Calculated properties

Ga5P2As2Sb [I-4m2], +2.4% biaxial strain in the (001) plane; GGA-PBEsol; ε⊥ (normal to the (001) plane): -2.234 %
Ba2HfPbO6 [P4/mmm], +1.5% biaxial strain in the (001) plane; GGA-PBEsol; ε⊥ (normal to the (001) plane): -0.783 %
Ba2LiScO4 [P4/mmm], -0.5% biaxial strain in the (001) plane; GGA-PBEsol; ε⊥ (normal to the (001) plane): 0.240 %
CaBe2Ge2-type LaNi2As2, -3.6% biaxial strain in the (001) plane; GGA-PBE; ε⊥ (normal to the (001) plane): 4.096 %